We ran PET-OMat-S (machine-learned potential) on tetragonal Cd2Na4CS2 (P4/mmm) and found that its average volume per atom is 21.5 Å3/atom.

We ran PBEsol on tetragonal hafnium nickel silicide HfNiSi2 (P4/mmm) (using the TiNiSi2 cell parameters) and found that its magnetic moment per atom is 0.00 μB/atom.

We ran PBEsol on TaV3O8 (Amm2) (+1% uniaxial strain along [010], other dimensions held) and found that its D(E) averaged from about 0.4 eV below to about 0.4 eV above EF is 0.402 states/eV per atom, its DOS spin polarization near EF is 80.44 %, its maximum local spin moment is 1.621 μB, its strain energy per atom is 0.683 meV atom⁻¹ and its applied uniaxial stress (σ > 0 for tension) is 2.240 GPa.

When rhombohedral ordered In0.2Ga0.2Al0.6As (R3m) is calculated with PBE, the orientationally averaged effective hole mass (harmonic average) is 0.137 m_e.